V5S8 [C2/m, no. 12] by optB88-vdW (remark: doubtful: the cells may be in different spin or electronic states, so their differences needn't come from the stated change) => density of states N(E) averaged over approximately E_F ± 0.4 eV 0.747 states/eV per atom
RuNi (11-20) [P3m1, no. 156], film thickness 3.9 Å by DFT-HSE06 => net spin moment 1.06 μ_B/atom
Hf2Ge [I4/mcm, no. 140], Be_Ge defect, 1 of 8 replaced by HSEsol => density of states N(E) averaged over approximately E_F ± 0.4 eV 0.421 states/eV per atom
HfFe2Ni3 [Imm2, no. 44] by DFT-HSE06 => net spin moment 1.25 μ_B/atom